Calculated properties

PET-OMat-S (machine-learned potential) gives FeSbSe in P21/c (biaxial ε∥ = +2.4%, (001) plane) an average volume per atom of 19 Å^3/atom.
DFT (LDA) gives TiNi3SiGe in P-6m2 an average volume per atom of 12 Å^3/atom.